| crystal | symmetry | method | frequency of the lowest Γ-point optical mode (negative values denote imaginary frequencies) [1/cm] |
|---|---|---|---|
| Hg3Zn5S6Se2 | P3m1 | MACE-MPA-0 (machine-learned potential) | 17.53 |
| MgLuCu2 | Fm-3m | DFT-r2SCAN | 92.72 |
| NaLaSn2O6 | P4/mmm | MACE-MPA-0 (machine-learned potential) | -60.22 |
| Pt-Cu-Ga compound Pt₂Cu₃Ga₂ | R3m | PET-OMAD-S (machine-learned potential) | 38.97 |